Crystal & Space group & System & Functional & V/N [Å3/atom] \\
\hline
Co2CaSi2 & I4/mmm, No. 139 & biaxially strained by +2.4% in the (001) plane & PET-MAD-S 1.6 (machine-learned potential) & 15 \\
PdNiPt4Fe6 & I4/mmm, No. 139 & - & r2SCAN meta-GGA & 13 \\